DFT results

* Cl in place of one Si atom 0.6 Å below the Si-terminated hexagonal MoSi2(10-11) surface, Cl does not stay on-site when relaxed: r2SCAN+rVV10 on rescaled rev-vdW-DF2 geometries (remark: the same calculation in rev-vdW-DF2 missed its lab check on pure metals) substitution energy of Cl for Si (Cl referenced to gas-phase HCl minus ½ H₂, Si to solid Si) -0.29 eV, energy of segregation from the corresponding site 4.5 Å deep to this site (negative if favorable) -4.80 eV
* Ti in place of one Si atom in the top plane of the Si/Ti-terminated C54-TiSi2(131) surface, a < b < c setting: RPBE on rescaled rev-vdW-DF2 geometries (remark: the same calculation in rev-vdW-DF2 missed its lab check on pure metals) E_f(Ti_Si) with respect to solid Ti and Si 0.92 eV, energy of segregation from the corresponding site 4.6 Å deep to this site (negative if favorable) 0.08 eV
* Sn_Ni defect 0.5 Å beneath the Ni/Si-terminated (111) surface of NiSi, b < a < c setting: RPBE on rescaled rev-vdW-DF2 geometries (remark: the same calculation in rev-vdW-DF2 missed its lab check on pure metals; a host atom moved far off its site) substitution energy (Sn taken from solid α-Sn, Ni returned to ferromagnetic solid Ni) 0.70 eV
* Sb in place of one Al atom in the top plane of the Al-terminated γ-TiAl(110) surface, indices of the four-atom cell: RPBE on rescaled rev-vdW-DF2 geometries (remark: the same calculation in rev-vdW-DF2 missed its lab check on pure metals) substitution energy of Sb for Al (Sb referenced to gas-phase SbH₃ minus 3/2 H₂, Al to solid Al) -1.89 eV, energy of segregation from the corresponding site 5.5 Å deep to this site (negative if favorable) -1.26 eV
* In substituting for one Mo atom 2.3 Å beneath the stepped Mo(321) surface: rev-vdW-DF2 (remark: this method missed its lab check on pure metals) substitution energy of In for Mo (In referenced to gas-phase InH₃ minus 3/2 H₂, Mo to solid Mo) -0.82 eV, energy of segregation from the corresponding site 4.0 Å deep to this site (negative if favorable) 0.24 eV
* P in place of one Rh atom 5.2 Å below the Rh(110) surface: RPBE on rescaled rev-vdW-DF2 geometries (remark: the same calculation in rev-vdW-DF2 missed its lab check on pure metals) substitution energy of P for Rh (P referenced to gas-phase PH₃ minus 3/2 H₂, Rh to solid Rh) -0.12 eV
* substitutional Mg at a site 2.5 Å below the Cu(110) surface: r2SCAN+rVV10 on rescaled rev-vdW-DF2 geometries (remark: the same calculation in rev-vdW-DF2 missed its lab check on pure metals) E_f(Mg_Cu) with respect to solid Mg and Cu -0.02 eV, energy of segregation from the corresponding site 3.7 Å deep to this site (negative if favorable) -0.11 eV
* substitutional Si at a site 4.4 Å below the Ir(111) surface: rev-vdW-DF2 (remark: this method missed its lab check on pure metals) E_f(Si_Ir) with respect to solid Si and Ir -0.18 eV
* Al-terminated RuAl(100) surface with one Al atom at 2.8 Å depth replaced by Pt: rev-vdW-DF2 (remark: this method missed its lab check on pure metals) E_f(Pt_Al) with respect to solid Pt and Al 1.63 eV, energy of segregation from the corresponding site 5.8 Å deep to this site (negative if favorable) -0.21 eV
* Si in place of one Ru atom in the top plane of the stepped Ru(10-15) surface: rev-vdW-DF2 (remark: this method missed its lab check on pure metals) E_f(Si_Ru) with respect to solid Si and Ru -2.12 eV, energy of segregation from the corresponding site 3.9 Å deep to this site (negative if favorable) -1.73 eV
* substitutional Al at a site 3.9 Å below the Pd(100) surface: rev-vdW-DF2 (remark: this method missed its lab check on pure metals) E_f(Al_Pd) with respect to solid Al and Pd -2.85 eV
* Si-terminated NbSi₂(10-12) surface with one Si atom at 0.4 Å depth replaced by S: r2SCAN+rVV10 on rescaled rev-vdW-DF2 geometries (remark: the same calculation in rev-vdW-DF2 missed its lab check on pure metals) substitutional formation energy E_f (μ_S from gaseous H₂S minus H₂, μ_Si from bulk solid Si) -1.39 eV, energy of segregation from the corresponding site 4.1 Å deep to this site (negative if favorable) -1.79 eV